Computed values

Calculations on vanadium at the Ti position in Ba2 Fe1 O6 Ti1 (Fm-3m, No. 225) (sublattice concentration 1/4) with PBEsol yield a density of states within about 0.4 eV of the Fermi level of 0.370 states/eV per atom, a spin polarisation near the Fermi level of -42.44 %, a net spin moment of the cell of 10.38 μB and a largest spin moment on one atom of 2.301 μB.
With r2SCAN, we obtain for Zn at the Pt position (Zn(Pt)) in Al1 La1 Pt1 (Pnma, No. 62) (sublattice concentration 1/8) a density of states within about 0.4 eV of the Fermi level of 0.568 states/eV per atom.
Calculations on Ge substituting for Al in Ca3Al2Si2 (C2/m) (1 in 10) with r²SCAN+D3(BJ)-ATM yield a density of states within about 0.4 eV of the Fermi level of 0.287 states/eV per atom.
With PBEsol, we obtain for Zr at the Co position (Zr(Co)) in cubic Laves phase NbCo2 (x_Zr = 25%) a density of states within about 0.4 eV of the Fermi level of 1.250 states/eV per atom.
Calculations on Co substituting for Cu in spinel GeCu2O4 (I41/amd) (1 in 8) with PBEsol (remark: not the ground state; doubtful: it relaxed to a cell whose proportions differ from the given one's by over 8%) yield a density of states within about 0.4 eV of the Fermi level of 0.383 states/eV per atom, a spin polarisation near the Fermi level of -40.61 %, a net spin moment of the cell of 9.662 μB and a largest spin moment on one atom of 2.592 μB.
Calculations on S substituting for N (5-fold site) in BaCaCoN2 (C2/m) (12.5% S) with r2SCAN yield a density of states within about 0.4 eV of the Fermi level of 0.391 states/eV per atom, a spin polarisation near the Fermi level of -31.09 %, a net spin moment of the cell of 6.707 μB and a largest spin moment on one atom of 1.446 μB.
Calculations on Nb substituting for Zr (site 1 of 2) in ZrNiSi (Imm2) (1 in 8) with TM yield a density of states within about 0.4 eV of the Fermi level of 0.567 states/eV per atom.
With PBEsol, we obtain for Co1 Cr1 Ru2 (P4/mmm, No. 123) a density of states within about 0.4 eV of the Fermi level of 1.122 states/eV per atom and a largest spin moment on one atom of 0.459 μB.
Calculations on Al4 Cu1 Mo1 (I4/mmm, No. 139) with PBEsol yield a density of states within about 0.4 eV of the Fermi level of 0.180 states/eV per atom.
Calculations on As2 Sb1 Sn1 (R3m, No. 160) with LDA (remark: doubtful: the average over energy may be far from the value at the Fermi level itself, and can even change the other way) yield a density of states within about 0.4 eV of the Fermi level of 0.418 states/eV per atom.
With SOGGA, we obtain for Se at the Te position (Se(Te)) in Ru1 Te2 Zr6 (P31m, No. 157) (sublattice concentration 1/6) a density of states within about 0.4 eV of the Fermi level of 0.807 states/eV per atom.
Calculations on As1 W1 (Pnma, No. 62) with vdW-DF2 yield a density of states within about 0.4 eV of the Fermi level of 0.534 states/eV per atom.
Calculations on a neutral Ba vacancy defect (v(Ba)) in Ba2 La1 O6 Zr1 (C2/m, No. 12) (periodic cell with 30 atoms) with WC (remark: doubtful: the cells may differ in a second way, such as a distortion that only some of them made, so their differences needn't come from the stated change) yield a density of states within about 0.4 eV of the Fermi level of 0.857 states/eV per atom.
With HSE06, we obtain for a neutral Pd-on-Ge antisite defect (Pd(Ge)) in Ge1 Pd3 Sr2 (R-3m, No. 166) (periodic cell with 24 atoms) a density of states within about 0.4 eV of the Fermi level of 0.269 states/eV per atom.
Calculations on Ga at the Sn position (Ga(Sn)) (next to 3 S, 2 Se and 1 Te) in S3 Se2 Sn4 Te3 (Cm, No. 8) (sublattice concentration 1/8) with PBEsol yield a density of states within about 0.4 eV of the Fermi level of 0.284 states/eV per atom.
Calculations on Sr at the Ca position (Sr(Ca)) in Ca1 Pt3 Sc2 (P4/mmm, No. 123) (sublattice concentration 1/4) with r2SCAN yield a density of states within about 0.4 eV of the Fermi level of 0.488 states/eV per atom.
With PBEsol, we obtain for Ni at the Co position (Ni(Co)) (next to 6 Co, 1 Ga and 6 Ge) in Co4 Ga1 Ge3 (R3, No. 146) (sublattice concentration 1/16) a density of states within about 0.4 eV of the Fermi level of 0.692 states/eV per atom, a spin polarisation near the Fermi level of -18.26 %, a net spin moment of the cell of 2.818 μB and a largest spin moment on one atom of 0.249 μB.
With HSE03, we obtain for neutral C in an interstitial position (C(i)) in ordered NbW0.5Mo0.5 (P4/mmm, No. 123) (periodic cell with 32 atoms) a density of states within about 0.4 eV of the Fermi level of 0.549 states/eV per atom.
With r2SCAN, we obtain for Li at the Zn position (Li(Zn)) (4-fold site) in Ag1 Au4 Ba2 Zn3 (C222, No. 21) (sublattice concentration 1/9) a density of states within about 0.4 eV of the Fermi level of 0.379 states/eV per atom.
With HSE06, we obtain for Ga1 Ti2 Zn1 (P4/mmm, No. 123) a density of states within about 0.4 eV of the Fermi level of 0.607 states/eV per atom.
Calculations on Al4 Mo1 (Cm, No. 8) with r2SCAN yield a density of states within about 0.4 eV of the Fermi level of 0.337 states/eV per atom.
Calculations on a neutral Zn-on-Si antisite in LaZn3Si (I4mm) (25-atom cell) with r²SCAN+SOC yield a density of states within about 0.4 eV of the Fermi level of 0.339 states/eV per atom.
Calculations on Co substituting for Ru in Ca2RuNiGe2 (P-4m2) (1 in 4) with vdW-DF2 yield a density of states within about 0.4 eV of the Fermi level of 0.676 states/eV per atom, a spin polarisation near the Fermi level of 0.84 %, a net spin moment of the cell of 1.539 μB and a largest spin moment on one atom of 1.018 μB.
Calculations on a neutral Ti vacancy defect (v(Ti)) (site 1 of 3) in S3 Ti2 (P-31c, No. 163) (periodic cell with 40 atoms) with LDA yield a density of states within about 0.4 eV of the Fermi level of 0.570 states/eV per atom.